rev-vdW-DF2 gives the reaction Mo(CH2CHCH2)Cp(CO)2* → Mo(CH2CHCH2)Cp(CO)* + CO* on Mo(110) precovered with 1.7 (Cp) per nm² (1.75 nm² cell) (remark: this method missed its lab check on clean surfaces' barriers; an adsorbed state may be short-lived) an activation barrier relative to the adsorbed reactant of 0.42 eV.
r2SCAN+rVV10//rev-vdW-DF2 gives isomerization of the cyclic adsorbate cyclo[C(CH₃)(O)CHCHCHCH]* to ring-opened CH₃C(O)CHCHCHCH* on Ru(0001) (remark: the same calculation in rev-vdW-DF2 missed its lab check) an activation barrier relative to the adsorbed reactant of 0.60 eV.